First-principles data

aqueous reaction of the OH⁻ ion with Ge(OH)3-NH2 (a model cluster for the oxidised surface of germanium nitride) that breaks the Ge–N bond, 1 M etchant, 3 more waters treated explicitly, associative channel by r2SCAN-D4/SMD//B3LYP-D4 (remark: this method missed its lab check) => largest free energy barrier at 25 °C measured from the reactants or any preceding minimum 27.6 kJ mol⁻¹, log10 of the reaction rate per bond in 1/s from the Eyring equation at 25 °C with 1 M etchant 8.0
tungsten (Im-3m), W-site Sb impurity at the edge dislocation (b = 1/2⟨111⟩), b = 1/2⟨111⟩, line direction ⟨112⟩, slip plane (110), defect spacing of 7.7 Å along the line by PBEsol => bulk value of the shortest Sb bond length 2.78 Å, Löwdin charge of Sb in the bulk 0.11 e